Simulation summary

Calculations on an Al atom (bonded to 1 Cl at 2.24 Å and 8 Ti at 2.66 to 3.20 Å; bonded to the added Cl; 0.3 Å into the electrode from the electrode's outer plane) at Cl on O's site (1.9 Å into the amorphous HfO2 from the electrode's outer plane) in a stack of Ti3AlC(001)–amorphous HfO2–Ti3AlC(001) junction with LAK ΔSCF on r2SCAN geometries (remark: atoms' shifts narrowly missed their lab check; one small model of the interface; the stack's own moments are left out) yield an Al 2p core-electron binding energy (CEBE) from the Fermi level, with one-line calibration to experiment of 72.60 eV.
With r2SCAN ΔSCF on HSE06 geometries, we obtain for an added Al atom (bonded to 5 O at 1.81 to 2.06 Å; 1.3 Å into the monoclinic HfO2 from the interface) at an O vacancy with 2 Al in place of 2 Hf beside it (charge 0; 1.3 Å into the monoclinic HfO2 from the interface) in a stack of (001)-oriented monoclinic HfO2 on amorphous SiO2 (remark: atoms' shifts narrowly missed their lab check; one small model of the interface) a core-level Al 2p binding energy (from the valence band maximum of monoclinic HfO2, calibrated to one measured line) of 72.97 eV.
Calculations on an added Al atom (bonded to 4 O at 1.76 to 1.89 Å; 1.6 Å into the orthorhombic Hf0.5Zr0.5O2 from the interface) at an O vacancy with 2 Al in place of Hf and Zr beside it (charge +2; 1.2 Å into the orthorhombic Hf0.5Zr0.5O2 from the interface) in a stack of orthorhombic Hf0.5Zr0.5O2(100) on amorphous SiO2 with PBEsol ΔSCF on HSE06 geometries (remark: atoms' shifts narrowly missed their lab check; one small model of the interface; the alloy is an ordered stand-in) yield a core-level Al 2p binding energy (from the valence band maximum of orthorhombic Hf0.5Zr0.5O2, calibrated to one measured line) of 73.26 eV.